DFT results

Compound & Space group & Theory & Remark & ΔE$_{mix}$ vs. Fd$\bar{3}$m TaCo$_{2}$ and Fd$\bar{3}$m TaNi$_{2}$ [meV per atom] \\
\hline
Ta$_{2}$CoNi$_{3}$ & R$\bar{3}$m & EAM (force field) & doubtful: the cell and its end members may not have kept one structure & 0.704 \\
Ta2Co3Ni & R-3m & DFT (r2SCAN) & doubtful: the cell and its end members may not have kept one structure & 37.86 \\